Computed values

gaseous AsHEt, name: ethylhydridoarsenic by binary-encounter-Bethe (BEB) theory on G0W0 levels//ωB97X-D3(BJ) (remark: not checked against measurements) -> total electron-impact ionization cross section Q_ion(70 eV) 10.8 Å², total electron-impact ionization cross section Q_ion(100 eV) 10.1 Å², total electron-impact ionization cross section Q_ion(200 eV) 7.67 Å², total electron-impact ionization cross section Q_ion(500 eV) 4.33 Å², total electron-impact ionization cross section Q_ion(1000 eV) 2.58 Å²